formula	symmetry	system	method	remark	result
MgCdTe2	Pmc21	(010) surface, ending in MgTe over CdTe	r2SCAN+rVV10	-	filled surface states above valence top 0.10 eV; tensile surface stress averaged over directions 0.2 N/m
Sr2Si5N8	Pmn21	(010) surface, ending in Si over 2 N	r²SCAN	-	filled surface states above valence top 0.36 eV; empty surface states below conduction bottom 1.90 eV; tensile surface stress averaged over directions 2.3 N/m
(10-10)-oriented PbSb2O6-type SrSb2O6 surface	-	outermost layer half a layer of SrO2, subsurface Sb	r²SCAN	-	filled surface states above valence top 0.74 eV; empty surface states below conduction bottom 0.13 eV; tensile surface stress averaged over directions 0.2 N/m
(110)-oriented tetragonal TaTiCrO6 surface	P42nm, no. 102	outermost layer 3 O, subsurface Cr2Ti2Ta2O6	r2SCAN+U	-	filled surface states above valence top 0.65 eV; empty surface states below conduction bottom 0.39 eV; tensile surface stress averaged over directions 0.8 N/m
(010)-oriented orthorhombic NiMg2O3 surface	Immm, no. 71	outermost layer NiMg2O3, subsurface NiMg2O3	r2SCAN+U	-	filled surface states above valence top 0.21 eV; empty surface states below conduction bottom 0.75 eV; tensile surface stress averaged over directions 3.5 N/m
(010)-oriented monoclinic TiZrPb2O6 surface	Cm, no. 8	outermost layer half a layer of O, subsurface Pb2ZrTiO2	r²SCAN	-	filled surface states above valence top 0.41 eV; tensile surface stress averaged over directions 2.1 N/m
(101)-oriented orthorhombic Al2Sr3N4 surface	Pnna, no. 52	outermost layer Sr, subsurface Sr and N	r²SCAN	-	filled surface states above valence top 0.11 eV; empty surface states below conduction bottom 1.45 eV; tensile surface stress averaged over directions 2.0 N/m
Ba2La2CoTe2O12	R-3	(01-15) surface, ending in O (out of TeO3) over LaO2, Ba, O, TeO2 (out of TeO3), Co, TeO3, O, Ba, LaO2, LaO2, Ba, O, TeO3 and Co	r2SCAN+U	-	filled surface states above valence top 0.76 eV; empty surface states below conduction bottom 0.17 eV; tensile surface stress averaged over directions 0.6 N/m
(10-10)-oriented hexagonal Al11InO17 surface	P63/mmc, no. 194	outermost layer In (out of InAl6O3), subsurface half a layer of O, Al6O3 (out of InAl6O3) and 2 O	r²SCAN	-	filled surface states above valence top 0.51 eV; empty surface states below conduction bottom 0.92 eV; tensile surface stress averaged over directions 0.2 N/m
(100)-oriented tetragonal Y2VO8P surface	I-4m2, no. 119	outermost layer O, subsurface O and Y2VO4P	r²SCAN	-	filled surface states above valence top 0.40 eV; tensile surface stress averaged over directions 1.4 N/m
(11-1)-oriented monoclinic PrSc3B4O12 surface	-	outermost layer O, subsurface 2 O	r²SCAN	4f levels left out	filled surface states above valence top 0.57 eV; empty surface states below conduction bottom 0.35 eV; tensile surface stress averaged over directions 1.8 N/m
(110)-oriented monoclinic NiSiO3 surface	C2/c, no. 15	outermost layer O, subsurface Ni and O	r2SCAN+U	-	filled surface states above valence top 0.35 eV; empty surface states below conduction bottom 0.16 eV; tensile surface stress averaged over directions 1.4 N/m